Task: estimate the GGA-PBEsol result for CaCu2O2 in I4_1/amd.
Answer: min. optical phonon freq. at Γ (imag. as negative) 47.81 cm-1, ε∞ (isotropic average) 6.780 and direction-averaged n(0) 2.604